Calculated properties

crystal; symmetry; system; method; remark; result
cleavage of a bond to H in BH2N(C(CH3)(NCH3))(CH3)* forming BHN(C(CH3)(NCH3))(CH3)* and H* on rhodium (111); -; -; optB88-vdW//rev-vdW-DF2; "the same calculation in rev-vdW-DF2 missed its lab check; a lower, chelated state may have been missed"; forward barrier Ea,fwd, referenced to the adsorbed reactant 0.03 eV
a-InGaZnO (In:Ga:Zn = 1:2:1); -; "O atom (neighbours Ga at 1.82 Å (which has 4 O), Ga at 1.86 Å (4 O), Zn at 2.05 Å (4 O); 2.8 Å from the defect) at an O vacancy with one H 3.3 Å away (charge -1; as H on metal; the missing O was bonded to 2 Ga and 1 Zn; the metals nearest to the vacant site are In at 1.5 Å, Ga at 1.8 Å, Zn at 2.1 Å, In at 3.2 Å and Ga at 3.3 Å)"; LAK ΔSCF on r2SCAN geometries; "not checked against measurements; a learned potential made the glass; metals trap two of the electrons, and in HSE06 such forms are almost never as stable as charge +1; without the cell's charged background, about 0.2 eV higher per unit of positive charge"; O 1s core-level binding energy shift relative to the O average in the defect-free film -0.26 eV
elementary step *OH → *H + *O on the Si/Ti-terminated (0001) surface of Ti5Si3; -; -; rev-vdW-DF2; the program warned about an electronic state; "stretched O-H bond length in the TS geometry (bond breaking) 1.16 Å; rigid-slab imaginary frequency at the first-order saddle point, given as a positive number 1014 cm⁻¹; transition-state net Bader charge of the adsorbate -0.96 e; ZPE difference between transition state and initial state -0.16 eV"
cubic Al1 Ir1; Pm-3m, #221; vacancy-mediated migration of Mg, occupying the Al lattice site, associated with a missing Al atom; RPBE on r2SCAN geometries; not checked against measurements; Eb(solute–vacancy), with Eb > 0 for attraction -0.11 eV
orthorhombic Ni2Si (dinickel silicide); Pnma, #62; Ti solute, element-rich limits at μi = μi(pure element) or where a vacancy formation energy reaches zero, other compounds neglected; optB86b-vdW on r2SCAN geometries; "not checked against measurements; this route is in doubt"; "activation energy for interstitial diffusion at equilibrium under Ni-rich conditions, referenced to the most stable site 5.16 eV; activation energy for interstitial diffusion at equilibrium under Si-rich conditions, referenced to the most stable site 4.60 eV"
ferroelectric orthorhombic hafnium(IV) oxide; -; (Ti_Hf–Vac_O) defect complex, charge -1, spin 1/2, on the O site with 4 Hf at a mean 2.18 Å, about C1 symmetry, nucleus: Ti with 6 O at 1.99 to 2.56 Å, part of the defect and with the most spin; DFT-HSE06; "not checked against measurements; the electron may be partly the host's own"; "⁴⁷Ti quadrupolar coupling constant 40.7 MHz; ηQ 0.47"
HCO coadsorbed with acac on Ir(111) (acac preadsorbed at 1.9 nm⁻²); -; 1.61 nm² cell, acac: acetylacetonate; optB88-vdW//rev-vdW-DF2; the same calculation in rev-vdW-DF2 missed its lab check on clean surfaces; E_f [CH4(g)/H2O(g)/H2(g) reference] 1.05 eV
amorphous In-Ga-Zn oxide (In:Ga:Zn = 2:1:2); -; "Zn atom (bonded to 4 O; 2.61 Å from the defect) at an O vacancy (charge 0; the missing O was bonded to 1 In, 1 Ga and 1 Zn; nearest metals Ga at 1.7 Å, Zn at 1.8 Å, Zn at 2.6 Å, In at 2.9 Å and Ga at 3.7 Å)"; DFT-r2SCAN; "such values missed their lab check; a learned potential made the glass"; "⁶⁷Zn quadrupole coupling C_Q (eQV_zz/h) 21.2 MHz; asymmetry parameter η of the electric field gradient tensor 0.50"
zero-bias junction of FE Hf0.5Zr0.5O2(001) (Pca2_1) with N-terminated NbN(111) on both sides; -; 8 cation layers, ordered alloy, rock-salt NbN strained to match the film, abrupt interfaces, single domain, polarization referenced to cubic fluorite; TASK on r2SCAN+rVV10 geometries; "the same calculation in HSE06 missed its lab check; an electrode reconstructed"; Φp (P pointing toward the interface) 1.16 eV
a-InGaO (In:Ga = 1:5); -; O atom (bonded to 3 Ga at 1.85 to 1.97 Å), pristine, quenched model 5; DFT-r2SCAN; "such values missed their lab check; a learned potential made the glass; the sign means little, as η is near 1"; "electric quadrupole coupling constant C_Q of the O-17 nucleus -4.57 MHz; asymmetry parameter η of the electric field gradient tensor 0.94"
a-InGaZnO (In:Ga:Zn = 3:1:1); -; "O atom (bonded to 3 In and 1 Zn; 3.02 Å from the defect) at an O vacancy (charge 0; the missing O was bonded to 3 In and 1 Zn; nearest metals In at 2.0 Å, In at 2.1 Å, Zn at 2.5 Å, In at 2.7 Å and Zn at 2.9 Å)"; DFT-r2SCAN; "such values missed their lab check; a learned potential made the glass; it may ionize in a larger cell"; "electric quadrupole coupling constant C_Q of the O-17 nucleus 2.65 MHz; asymmetry parameter η of the electric field gradient tensor 0.34"
reaction Ru(PhEt)(chd)* → Ru(cyclo[C(CHCH3)CHCHCHCHCH])(chd)* + H* on Ru(0001); -; PhEt: ethylbenzene, chd: 1,3-cyclohexadiene; harmonic transition-state theory on rev-vdW-DF2; "this method missed its lab check on barriers; an adsorbate's ring lies on the surface, and has nearly left its metal"; 300 °C reverse rate constant per site at unit coverages, log10(k/s⁻¹) -12.4